First-principles data

[r²SCAN+rVV10] C4H7O3N (Pc, No. 7): C 2p orbital occupancy per atom = 2.5, C 2p-band center vs. VBM (occupied states) = -4.65 eV, H 1s orbital occupancy per atom = 0.6, H 1s-band center vs. VBM (occupied states) = -5.37 eV, O 2p orbital occupancy per atom = 4.7, O 2p-band center vs. VBM (occupied states) = -3.01 eV
[r2SCAN] Sc3MgPt2 (Pmc21): mean Bader basin volume V_Bader of Sc = 11.9 Å³, mean Bader basin volume V_Bader of Mg = 7.6 Å³, mean Bader basin volume V_Bader of Pt = 38.5 Å³